Calculated properties

Compound & Space group & Case & Functional & Electron affinity χ [eV] \\
\hline
CsZnBr3 & C2/m & (001) surface, 11.6 Å film & HSE06 & 1.96 \\